First-principles data

Formula, System, Theory, Lowest Ti–F WBI, Highest Wiberg bond index (WBI) between Ti and F, Wiberg bond order between Ti and coordinated water
[TiF₄(H₂O)₂] dissolved in water, "octahedral, S = 0", ωB97M-V/SMD//B3LYP-D4 with no outer waters, 0.74, 0.83, 0.29